DFT results

cubic spinel ZnAl2S4; DFT-HSE06; computed least direct gap: 3.47 eV